First-principles data

Task: estimate the DD-PBE0 on HSE06 geometries result for a defect pair of B on the Al site and Y on the Al site in wurtzite aluminum nitride (charge -1, spin 1/2, about Cs symmetry, nucleus: Y with 5 N at 2.16 to 2.62 Å, part of the defect, 3.17 Å from the atom with the most spin) (remark: the isotropic part lacks core polarization).
Answer: isotropic ⁸⁹Y hyperfine coupling a -17.6 MHz and axial ⁸⁹Y hyperfine coupling b (A∥ = a + 2b) -0.69 MHz

Task: estimate the HSE06-D3(BJ)//r2SCAN+rVV10 result for the etch step (*O)3Si(CH3) + Cl(g) → (*O)3Si(CH2•) + HCl(g) (Cl• taking H) on (101) surface of α-cristobalite SiO₂ with a single-silanol density of 4.9 nm⁻² (1.63 nm² surface cell) (remark: not checked against measurements; the product is barely a minimum; without the halogen atom's spin-orbit coupling).
Answer: reaction energy (from the separated reactants to the adsorbed products, before desorption) -0.27 eV

Task: estimate the DFT (PBEsol) result for the band of the rock of BH2 bonded to B (mixed with the wag of H bonded to two B; one mode per cell) at the reacting site after the step Si-H* + B2H6 → Si-B2H5* + H2 on dimerized Si(100) slab (2×1 reconstruction, one terminal H per dimer atom) (cell area 1.2 nm²) (remark: not checked against measurements; the product may have lower forms; rough, from few k-points).
Answer: infrared intensity (per cell, summed over both in-plane directions) 3.0 km/mol

Task: estimate the hybrid DFT (HSE06) result for a defect pair of B on the Ga site and Mn on the Ga site in hexagonal gallium nitride (charge +1, spin 3/2, about C1 symmetry, nucleus: N with 1 Mn at 1.88 Å and 3 Ga at 2.00 to 2.01 Å, 1.88 Å from the atom with the most spin).
Answer: principal ¹⁴N hyperfine value (smallest in size) -0.76 MHz, principal ¹⁴N hyperfine value (middle in size) -2.07 MHz, principal ¹⁴N hyperfine value (largest in size) -9.12 MHz and core-polarization part of the isotropic ¹⁴N hyperfine coupling 2.15 MHz

Q: What does DFT (PBEsol) give for P42/nmc-phase Hf₀.₂₅Zr₀.₇₅O₂ whose cation sites are 6.25% La and whose O sites are 1.56% vacant, the vacancies compensating the dopant (unstressed, disorder represented by a single Zr₂₃Hf₇La₂O₆₃ quasirandom cell) (remark: the same calculation in r2SCAN+rVV10 missed its lab check)?
A: The energy relative to the polar Pca21 phase is 8.8 meV per formula unit.

Task: estimate the LAK on r2SCAN geometries result for an O atom (bonded to 2 Ga and 1 Zn at 1.86 to 2.03 Å) in amorphous Ga-Zn-O with Ga:Zn = 1:2 (defect-free, melt-quenched sample 6) (remark: such values missed their lab check; a learned potential made the glass).
Answer: quadrupole coupling C_Q of ¹⁷O 5.34 MHz

Q: What does LAK with a full core hole on r2SCAN geometries give for an O atom (neighbours Zn at 1.91 Å (which has 4 O), Ga at 1.91 Å (4 O), Zn at 1.96 Å (4 O), In at 2.26 Å (6 O); 2.78 Å from the defect) at an O vacancy (charge 0; the missing O was bonded to 2 In and 1 Zn; nearest metals In at 2.0 Å, Zn at 2.3 Å, In at 2.6 Å, Zn at 2.6 Å and In at 3.0 Å) in amorphous oxide with a metal composition of In:Ga:Zn = 2:1:3 (remark: such values missed their lab check; a learned potential made the glass; it may ionize in a larger cell)?
A: The shift of the onset of the O K-edge absorption (relative to the same atom without the defect) is -0.34 eV and the shift of the centroid of the O K-edge absorption (relative to the same atom without the defect) is -0.11 eV.

Task: estimate the PBE0-D3(BJ)/SMD//B3LYP-D4 result for W–N bond scission by HCl(aq) in the WO₂(OH)-NHWO₂OH cluster model of an oxidized W nitride surface (3 more waters included explicitly, 1 mol dm⁻³ etchant with its components already associated, metal first takes up the new ligand) (remark: this method missed its lab check; the change with temperature is unreliable; the metal has fewer neighbors than in many solids, so may react far more easily than its film; the metal may hold too few waters; ωB97M-V's barriers on metals are below measured ones; forms with a further bridge, which can be much lower, were left out).
Answer: log10 of the Eyring rate per bond in s⁻¹ (80 °C, 1 mol/L of preassociated etchant) 9.5

Task: estimate the PBEsol + non-self-consistent spin-orbit coupling on rescaled r2SCAN geometries result for an unsupported 0.83-nm-thick nanosheet with (110) faces, made of platinum dialuminide (Fm3̄m) (4 atomic layers thick, [11̄0] transport direction, T = 300 K) (remark: not checked against measurements).
Answer: ballistic conductance per width 6.99 G₀/nm, ballistic conductance per cross-sectional area 0.650 ×10¹⁵ S/m², ratio to the bulk's ballistic conductance per area 0.759 and ratio to the bulk's conductivity (at the same constant relaxation time) 0.500

Task: estimate the DFT (r2SCAN) result for Sc migration by the vacancy mechanism in TiC (Fm-3m) (on Ti's site, paired with a vacancy of Ti).
Answer: Bader charge of Sc (in the lowest state) 1.65 e, magnetic moment of Sc (in the lowest state) 0 μB, relaxation volume (in the lowest state) 2.6 Å³ and shortest Sc-C distance (in the lowest state) 2.21 Å

Q: What does HSE06 on r2SCAN geometries give for a Zn atom (bonded to 4 O; 3.39 Å from the defect) at interstitial H (charge -1; as H on metal; nearest metals Zn at 1.6 Å, In at 2.2 Å, Zn at 2.4 Å, Zn at 3.1 Å and In at 3.3 Å) in amorphous In-Zn oxide (In:Zn = 1:2) (remark: such values missed their lab check; a learned potential made the glass; usually not the lowest form at this charge)?
A: The quadrupole coupling C_Q of ⁶⁷Zn is 18.3 MHz.

Task: estimate the harmonic transition-state theory on RPBE//rev-vdW-DF2 result for the elementary step CH₃CH₂I(ad) → CH₃CHI(ad) + H(ad) on acac-modified Rh(111) (ligand density 1.9 nm⁻²) (1.57 nm² cell, acac: acetylacetonate) (remark: any barrier to entering the layer is left out).
Answer: log10 of the reaction probability per collision from the gas (300 °C, if the layer doesn't block it) -15.0

Task: estimate the RPBE on rescaled rev-vdW-DF2 geometries result for Mg in place of one Ni atom 0.1 Å below the Ni/Si-terminated NiSi(010) surface (axes b < a < c) (remark: the same calculation in rev-vdW-DF2 missed its lab check on pure metals; metastable, as a structure with a displaced host atom lies lower).
Answer: substitution energy (Mg taken from solid Mg, Ni returned to ferromagnetic solid Ni) 0.26 eV and segregation energy (from the like site 5.0 Å deep, negative if this site is favored) -2.20 eV

Q: What does G0W0@ωB97X-D3(BJ)//ωB97X-D3(BJ) give for gaseous TaCl(OMe) (name: chloro(methoxo)tantalum) (remark: not checked against measurements; a ground state's spin is unsure; spin-contaminated)?
A: The binding energy of occupied level 7 (counted from the highest, with levels of like energy grouped) is 16.3 eV, the binding energy of occupied level 8 (counted from the highest, with levels of like energy grouped) is 16.8 eV, the binding energy of occupied level 9 (counted from the highest, with levels of like energy grouped) is 22.9 eV, the binding energy of occupied level 10 (counted from the highest, with levels of like energy grouped) is 24.4 eV and the binding energy of occupied level 11 (counted from the highest, with levels of like energy grouped) is 31.2 eV.

Q: What does RPBE on r2SCAN geometries give for Sb diffusion by exchange with a vacancy in tantalum diboride (P6/mmm) (replacing tantalum, with a tantalum-site vacancy as its partner) (remark: not checked against measurements)?
A: The solute-vacancy binding energy (positive if they attract) is 0.39 eV.

Task: estimate the DFT (r2SCAN) result for interstitial B in Pd2Si (P-62m) (under 1 bar each of B2H6 and H2, if no compound forms) (remark: not checked against measurements).
Answer: log10 of the solubility in B atoms per host atom (100 °C) -7.6